| Formula | System | Method | Remark | Transition level above valence band of Si0.75Ge0.25 (+1/-1) [eV] |
|---|---|---|---|---|
| interstitial H near the interface of SiO2 on relaxed Si0.75Ge0.25(001) | depth 8.6 Å in Si₀.₇₅Ge₀.₂₅ (interface 1), 2-fold Si coordination for q = +1, 1-fold for q = -1 | HISS | one site in one model; its depth differs with its charge; the same calculation in HSE06 missed its lab check | 0.77 |